DFT results

formula  system  theory  remark  result
gallium zinc oxide (amorphous, 1 Ga per 2 Zn)  Ga atom (bonded to 4 O; 3.78 Å from the defect) at an O vacancy holding two H (charge +2; as one H on metal and a hydroxyl; the missing O was bonded to 2 Ga and 1 Zn; nearest metals Ga at 1.8 Å, Ga at 1.9 Å, Zn at 2.3 Å, Zn at 2.7 Å and Zn at 3.6 Å)  LAK on r2SCAN geometries  such values missed their lab check; a learned potential made the glass; the sign means little, as η is near 1  nuclear quadrupole coupling constant C_Q of ⁷¹Ga 13.8 MHz
amorphous InGaZnO₄ (a-InGaZnO₄)  Ga atom (bonded to 5 O; 3.37 Å from the defect) at an O vacancy holding two H (charge +2; as one H on metal and a hydroxyl; the missing O was bonded to 3 In and 1 Zn; nearest metals In at 2.0 Å, In at 2.3 Å, In at 2.4 Å, Zn at 2.4 Å and Zn at 3.0 Å)  HSE06 on r2SCAN geometries  such values missed their lab check; a learned potential made the glass  nuclear quadrupole coupling constant C_Q of ⁷¹Ga -23.3 MHz
amorphous mixed oxide of indium, gallium and zinc in the atomic proportions 1:4:1  Ga atom (bonded to 4 O at 1.82 to 1.93 Å), quenched sample no. 2, free of defects  DFT-r2SCAN  such values missed their lab check; a learned potential made the glass; the sign means little, as η is near 1  nuclear quadrupole coupling constant C_Q of ⁷¹Ga -22.5 MHz; EFG tensor asymmetry 0.90
amorphous mixed oxide of indium, gallium and zinc in the atomic proportions 1:2:1  Ga atom (neighbours O at 1.84, 1.87, 2.02 and 2.08 Å; H at 1.60 Å; nearest metal Ga at 3.08 Å; 1.6 Å from the defect) at interstitial H (charge -1; as H on metal; nearest metals Ga at 1.6 Å, Ga at 2.4 Å, Ga at 2.7 Å, Ga at 2.8 Å and Zn at 3.4 Å)  HSE06 on r2SCAN geometries  such values missed their lab check; a learned potential made the glass; usually not the lowest form at this charge; the sign means little, as η is near 1  nuclear quadrupole coupling constant C_Q of ⁷¹Ga 20.4 MHz; EFG tensor asymmetry 0.94
amorphous mixed oxide of indium, gallium and zinc in the atomic proportions 3:1:2  Ga atom (bonded to 4 O; 3.05 Å from the defect) at interstitial H (charge -1; as H on metal; nearest metals Ga at 1.7 Å, In at 1.9 Å, Zn at 2.2 Å, Ga at 3.0 Å and In at 3.4 Å)  LAK on r2SCAN geometries  such values missed their lab check; a learned potential made the glass; the structure isn't a minimum in HSE06; usually not the lowest form at this charge  nuclear quadrupole coupling constant C_Q of ⁷¹Ga 17.8 MHz
amorphous Ga2O3  Ga atom (bonded to 5 O; to 4 O without the defect; 2.56 Å from the defect) at interstitial H (charge -1; as a hydroxyl; nearest metals Ga at 2.6 Å, Ga at 2.6 Å, Ga at 2.8 Å, Ga at 2.9 Å and Ga at 3.1 Å)  DFT-r2SCAN  such values missed their lab check; a learned potential made the glass; metals trap two of the electrons, and in HSE06 such forms are almost never as stable as charge +1; includes a lasting rearrangement of the glass  nuclear quadrupole coupling constant C_Q of ⁷¹Ga -16.4 MHz; EFG tensor asymmetry 0.72
amorphous In-Ga-Zn oxide (In:Ga:Zn = 4:2:3)  Ga atom (neighbours O at 1.82, 1.83, 1.91 and 1.99 Å; nearest metal Zn at 2.89 Å; 2.32 Å from the defect) at an O vacancy (charge +2; the missing O was bonded to 2 In, 1 Ga and 1 Zn; nearest metals In at 2.0 Å, Zn at 2.3 Å, Ga at 2.3 Å, In at 2.7 Å and In at 3.4 Å)  LAK on r2SCAN geometries  such values missed their lab check; a learned potential made the glass; the structure isn't a minimum in HSE06  nuclear quadrupole coupling constant C_Q of ⁷¹Ga -26.9 MHz; EFG tensor asymmetry 0.60
amorphous mixed oxide of indium, gallium and zinc in the atomic proportions 10:1:1  Ga atom (bonded to 4 O; 3.28 Å from the defect) at an O vacancy holding two H (charge +2; as one H on metal and a hydroxyl; the missing O was bonded to 3 In; nearest metals In at 1.8 Å, In at 2.3 Å, In at 2.3 Å, In at 3.2 Å and In at 3.6 Å)  HSE06 on r2SCAN geometries  such values missed their lab check; a learned potential made the glass  nuclear quadrupole coupling constant C_Q of ⁷¹Ga -10.0 MHz
amorphous mixed oxide of indium, gallium and zinc in the atomic proportions 2:1:1  Ga atom (bonded to 5 O; to 4 O without the defect; 3.51 Å from the defect) at an O vacancy (charge 0; the missing O was bonded to 1 Ga and 2 Zn; nearest metals Ga at 1.6 Å, Zn at 1.6 Å, Zn at 2.8 Å, Zn at 3.0 Å and Zn at 3.3 Å)  LAK on r2SCAN geometries  such values missed their lab check; a learned potential made the glass; the sign means little, as η is near 1  nuclear quadrupole coupling constant C_Q of ⁷¹Ga 12.5 MHz
amorphous mixed oxide of indium, gallium and zinc in the atomic proportions 1:3:2  Ga atom (bonded to 5 O; 2.44 Å from the defect) at an O vacancy (charge +2; the missing O was bonded to 3 Ga; nearest metals Ga at 1.9 Å, Ga at 1.9 Å, Ga at 2.4 Å, Zn at 2.7 Å and Zn at 3.1 Å)  LAK on r2SCAN geometries  such values missed their lab check; a learned potential made the glass  nuclear quadrupole coupling constant C_Q of ⁷¹Ga 20.5 MHz
amorphous mixed oxide of indium, gallium and zinc in the atomic proportions 3:2:1  Ga atom (bonded to 4 O; 2.41 Å from the defect) at interstitial H (charge +1; as a hydroxyl; nearest metals Ga at 2.4 Å, In at 2.6 Å, In at 2.9 Å, In at 2.9 Å and In at 3.1 Å)  DFT-r2SCAN  such values missed their lab check; a learned potential made the glass; includes a lasting rearrangement of the glass  nuclear quadrupole coupling constant C_Q of ⁷¹Ga 20.1 MHz; EFG tensor asymmetry 0.61
amorphous In-Ga-Zn oxide (In:Ga:Zn = 1:1:2)  Ga atom (bonded to 4 O at 1.82 to 1.87 Å) (the lower in coupling of 2 such), defect-free, quenched sample 6  LAK on r2SCAN geometries  such values missed their lab check; a learned potential made the glass  nuclear quadrupole coupling constant C_Q of ⁷¹Ga -6.1 MHz